Calculated properties

Crystal & Symmetry & System & experiment & Functional & Remark & ΔH$_{f}$ [eV per atom] \\
\hline
orthorhombic TiPt$_{3}$ & Pmmn & - & - & DFT (PBEsol) & - & -0.83 \\
MgPd2Ga & Fm-3m & - & - & DFT (PBEsol) & - & -0.71 \\
CdFeC2O6 & R-3 & spins ferromagnetic & - & DFT (PBEsol) & - & -1.31 \\
monoclinic ReAu$_{3}$Cu & C2/c & - & - & HSE06 hybrid DFT & doubtful: it includes the strain energy of another functional's geometry & 0.45 \\
tetragonal TiRu$_{2}$Ni & I$\bar{4}$m2 & - & - & DFT (PBEsol) & - & -0.25 \\
trigonal Hf$_{3}$SSe$_{5}$ & P31m & - & - & DFT-LDA & - & -1.39 \\
monoclinic Au$_{3}$Cu$_{4}$In$_{2}$ & C2/m & - & - & DFT (PBEsol) & - & -0.06 \\
cubic MnCoAl$_{4}$O$_{8}$ & F$\bar{4}$3m & - & - & r²SCAN+rVV10 & not the ground state & -2.87 \\
wurtz-stannite Ag$_{2}$HgGeS$_{4}$ & - & - & - & HSE06 hybrid DFT & - & -0.31 \\
tetragonal HfCrIr$_{6}$ & P4/mmm & - & - & DFT (PBEsol) & - & -0.50 \\
cubic LiMgPtBi & F$\bar{4}$3m & - & - & HSE06 hybrid DFT & - & -0.58 \\
tetragonal Lu$_{2}$NBi & P4/nmm & - & - & r²SCAN+SOC & - & -1.43 \\
WReS2Se2 & P3m1 & - & - & PET-MAD-S 1.6 (machine-learned potential) & doubtful: it includes the strain energy of another functional's geometry & -0.50 \\
monoclinic Zn$_{5}$S$_{2}$SeTe$_{2}$ & C2/m & - & - & r2SCAN meta-GGA & - & -0.44 \\
orthorhombic SrZn$_{2}$O$_{3}$ & Immm & - & - & BLYP & doubtful: it includes the strain energy of another functional's geometry & -1.86 \\
tetragonal Sr$_{4}$Sb$_{2}$S & I4/mmm & - & - & r2SCAN meta-GGA & - & -1.50 \\
tetragonal LaRhSiP & P4/nmm & - & - & RPA@r²SCAN & - & -1.18 \\
orthorhombic PbCd$_{2}$Se$_{2}$Te & Immm & - & - & r2SCAN meta-GGA & - & -0.55 \\
monoclinic HfPtS$_{4}$ & P2/m & - & - & r²SCAN+rVV10 & - & -1.11 \\
tetragonal Mg$_{3}$Lu$_{4}$Ga & P4/mmm & - & - & PET-OMAD-S (machine-learned potential) & - & -0.19 \\
tetragonal Ca$_{2}$Sr$_{2}$SiGe & P$\bar{4}$m2 & - & - & HSE06 hybrid DFT & - & -0.51 \\
MoSn2S6 & P-31m & - & - & vdW-DF2 & - & -0.51 \\
hexagonal WNbS$_{4}$ & P$\bar{6}$m2 & - & - & HSE06+D3(BJ) & doubtful: it includes the strain energy of another functional's geometry & -1.08 \\
rhombohedral Cd$_{4}$La$_{3}$YPd$_{8}$ & R$\bar{3}$m & - & - & PET-OMat-S (machine-learned potential) & - & -0.69 \\
orthorhombic Ta$_{6}$MoW$_{4}$Rh & Imm2 & - & - & SevenNet-l3i5 (machine-learned potential) & - & -0.21 \\
HgIn2O4 & Fd-3m & - & - & DFT (PBEsol) & - & -1.29 \\
tetragonal PdNiSn$_{2}$ & P4mm & - & - & DFT-LDA & doubtful: it includes the strain energy of another functional's geometry & -0.26 \\
tetragonal Nb$_{2}$N & I4$_{1}$/amd & - & Nb2N (β, hexagonal, L'3 type, P63/mmc): formation enthalpy -61.1 kcal/mol (298 K) & SevenNet-l3i5 (machine-learned potential) & doubtful: it relaxed to a cell whose proportions differ from the given one's by over 8% & -0.80 \\
orthorhombic Pt$_{2}$Ag & Cmcm & - & - & SevenNet-0 (machine-learned potential) & - & 0.06 \\
monoclinic Rb$_{2}$Au$_{2}$SeS$_{5}$ & C2 & - & - & HSE06 hybrid DFT & - & -0.51 \\
rhombohedral Ge$_{3}$Si$_{6}$C & R3m & - & - & DFT (PBEsol) & - & 0.22 \\
tetragonal Ru$_{4}$Ir$_{5}$ & I4/mmm & - & - & r2SCAN meta-GGA & - & -0.03 \\